DFT results

## tetragonal CaMg$_2$H$_6$ (P4/mmm)
AM05+SOC results
remark: without LO-TO splitting
highest phonon wavenumber at q = 0 (without LO–TO splitting): 1719 cm-1

## VGaRu2 (P4/mmm)
HSE06 results
volume per atom: 13.2 Å³ per atom

## w-boron nitride
LDA results
ε(0): 6.7
experiment: BN (phase not stated): static permittivity 7.1 (298 K, from infrared measurement)

## cubic VPd$_2$Al (Fm$\bar{3}$m)
AM05 results
remark: not the ground state; without LO-TO splitting
highest phonon wavenumber at q = 0 (without LO–TO splitting): 274 cm-1

## trigonal Mg$_2$Y$_2$LuIn (P$\bar{3}$m1)
r²SCAN+D3(BJ)-ATM results
formation energy per atom: -0.32 eV/atom

## trigonal ordered ZnSe$_{0.25}$Te$_{0.75}$ (P3m1)
PBEsol results
remark: doubtful
⟨ε$_∞$⟩: 8.601
κ$_l$,avg (300 K): 9.602 W m-1 K-1
basal-plane (⊥ c) lattice thermal conductivity at room temperature: 10.05 W m-1 K-1
c-axis component of the lattice thermal conductivity tensor at room temperature: 8.696 W m-1 K-1
κ$_l$,avg (300 K, no isotope scattering): 9.923 W m-1 K-1
long-wavelength refractive index n$_∞$ averaged over polarisation directions: 2.933

## rhombohedral Ge$_2$Si$_2$C (R3m)
GFN1-xTB (tight binding) results
volume per atom: 18.1 Å³ per atom

## orthorhombic ordered Mg$_{0.4}$Zn$_{0.6}$S (Imm2)
PET-OMAD-S (machine-learned potential) results
κ$_l$,avg (300 K): 12.96 W m-1 K-1
κ$_l$,avg (300 K, no isotope scattering): 13.43 W m-1 K-1

## hexagonal Si$_2$CGe (P6$_3$mc), -2.25% (0001) biaxial strain
HSE06 results
calculated band gap E$_g$: 0.00 eV

## trigonal Ti$_6$CN$_5$ (P$\bar{3}$1m)
PET-MAD-S 1.6 (machine-learned potential) results
G$_{VRH}$: 170.3 GPa
E$_{VRH}$: 418.0 GPa
C11: 513.7 GPa
C12: 127.6 GPa
C13: 109.8 GPa
C33: 579.7 GPa

## tetragonal CuCd$_2$InS$_4$ (I$\bar{4}$2m)
PBEsol results
bulk modulus B$_0$: 68 GPa

## tetragonal LaYV$_2$O$_8$ (I$\bar{4}$m2)
PET-OMAD-S (machine-learned potential) results
polycrystalline shear wave velocity: 3.124 km/s
elastic Debye temperature θ$_D$: 430.5 K

## CuRh3 (I4/mmm)
HISS results
density of states within about 0.2 eV of the Fermi energy: 0.565 states/eV per atom
average Fermi velocity: 5.860 10⁵ m/s
G$_{VRH}$: 118.6 GPa
E$_{VRH}$: 307.9 GPa
C11: 362.0 GPa
C12: 214.1 GPa

## trigonal Ge$_2$Si (P3m1), -1.5% (0001) biaxial strain
Tersoff (force field) results
volume per atom: 21.2 Å³ per atom

## tetragonal NaBaNb$_2$O$_6$ (P4/mmm)
HSE06 results
formation energy per atom: -2.75 eV/atom

## trigonal Ba$_3$SeTe$_2$ (P$\bar{3}$m1)
TASK results
calculated lowest direct band-gap energy E$_{dir}$: 3.254 eV